DFT results

| compound | symmetry | system | theory | result |
|---|---|---|---|---|
| Ba1 Cu2 Li3 Si2 | R-3m, rhombohedral | - | r2SCAN+rVV10 | magnetic moment 0.00 μB/atom |
| Ge1 Li1 Ni1 Ru1 | Pnma, orthorhombic | - | r2SCAN | spin polarisation of the current, negative for the minority spin 0.0 %; lowest plasma frequency of any direction 4.27 eV; highest plasma frequency of any direction 4.76 eV; resistivity times mean free path 13.1 10⁻¹⁶ Ω m²; resistivity times mean free path, along the best axis 12.1 10⁻¹⁶ Ω m²; resistivity times mean free path, along the worst axis 13.7 10⁻¹⁶ Ω m² |
| Pd1 Se2 Tl2 | Pbam, orthorhombic | - | HSE06 | calculated band gap 0.20 eV |
| Br2 Te2 Th1 | P-1, triclinic | gap: HSE06, wavelength: 589, thickness: 500 | an independent-particle absorption spectrum (r2SCAN, shifted to HSE06's gap) | calculated height of the onset of absorption above the band gap 0.11 eV; spread of the onset of absorption between polarisations 0.98 eV; absorption coefficient at 589 nm 7.00 per μm; limiting solar efficiency of a film 500 nm thick 22.1 %; refractive index at 589 nm 2.72; birefringence at 589 nm 0.783 |